First-principles data

## OH-terminated amorphous TiO₂ (4.1 OH nm⁻²), reaction [C4H10O3P]H* + Hf(NMe2)4 → [C4H10O3P]Hf(NMe2)3* + HNMe2 (Hf(NMe2)4 = tetrakis(dimethylamido)hafnium) at a full inhibitor layer of butylphosphonic acid (bound by BuPO3H2 + OH* → PC4H10O3* + H2O; 3.4 per nm²), lateral cell area: 1.46 nm²
HSE06-D3(BJ)//r2SCAN+rVV10 results
remark: not checked against measurements; one patch of a glass that a learned potential made; the separated products may be too high
ΔEr for non-interacting reactants going to non-interacting products: -1.68 eV

## acetic acid adsorbed on a free monolayer of WS2, coverage 0.72 × 10¹⁴ cm⁻², molecular state
r2SCAN+rVV10 results
remark: not checked against measurements
adsorption energy (negative if bound): -0.31 eV

## body-centered cubic Mo, beryllium substitutional (Be(Mo))
r²SCAN results
remark: the same calculation in PBEsol missed its lab check
isotropic elastic dipole (positive for lattice expansion): -8.5 eV

## one Ni atom on free-standing monolayer h-BN with a 21.8° tilt boundary of pentagons and heptagons, with B-B bonds
RPBE on r2SCAN+rVV10 geometries results
remark: the same calculation in r2SCAN+rVV10 missed its lab check
E_ads at the most favorable site, referenced to the isolated atom, positive for binding: 1.43 eV
transition-state energy for penetration relative to the free atom: 0.29 eV
most favorable site energy, adatom on the perfect sheet as reference: -1.00 eV
energy at the through-sheet saddle point with respect to an adatom on the defect-free sheet: 0.72 eV

## monoclinic HfO₂ (space group P2₁/c), carbon substitutional on oxygen (C(O)), Wyckoff 4e, neighbour shell 3 × Hf + 1 × O, d_avg = 2.19 Å
DD-RSH-CAM results
remark: this charge state isn't settled
distance between C and its nearest neighbor O in the +4 charge state: 1.29 Å
distance of the C atom from the lattice site, charge +4: 1.15 Å
distance between C and its nearest neighbor O in the +3 charge state: 1.38 Å
distance of the C atom from the lattice site, charge +3: 1.01 Å
distance between C and its nearest neighbor O in the +1 charge state: 1.40 Å
distance of the C atom from the lattice site, charge +1: 0.91 Å

## OH-terminated amorphous SiO₂ (4.1 OH nm⁻²), reaction Ru(tmm)(CO)3 → Ru(tmm)(CO)2* + CO (Ru(tmm)(CO)3 = tricarbonyl(trimethylenemethane)ruthenium) at a full inhibitor layer of trimethoxy(phenyl)silane (bound by SiPh(OMe)3 + H* → SiC8H11O2* + CH4O; 2.1 per nm²), less one molecule per cell,, lateral cell area: 1.45 nm²
optB88-vdW//r2SCAN+rVV10 results
remark: not checked against measurements; one patch of a glass that a learned potential made; the reference layer relaxed to a lower form; the slab has a lower form
reaction energy with the products still adsorbed, referenced to the separated reactants: 0.35 eV
ΔEr for non-interacting reactants going to non-interacting products: 0.53 eV

## gas-phase dissociative ionization e⁻ + SeCl(OEt) → Se(OEt) + Cl⁺ + 2 e⁻
ωB97M-V//ωB97X-D3(BJ) results
remark: not checked against measurements
thermochemical threshold at 0 K: 15.63 eV

## HCl adsorbed on hydroxylated α-Al₂O₃(1-102), with 4.1 terminal OH and 4.1 bridging OH per nm², coverage 0.82 per nm², reacted: split into Cl (on Al) and H (on O), 1 Cl-H bond opened
r2SCAN+rVV10 results
shortest interfacial Cl-Al bond, adsorbate Cl to substrate Al: 2.25 Å
shortest interfacial H-O bond, adsorbate H to substrate O: 0.97 Å
shortest O-H···Cl hydrogen bond length, from surface H to acceptor Cl: 2.08 Å